- gaseous [Ga(nPr)3]2: PBE0-D3(BJ) dipole moment 0.02 D, HOMO energy -6.79 eV, computed HOMO-LUMO gap 6.46 eV, zero-point energy 1473.2 kJ/mol, standard entropy at 298 K 842 J/(mol K), harmonic wavenumber of the strongest infrared band 3113 cm-1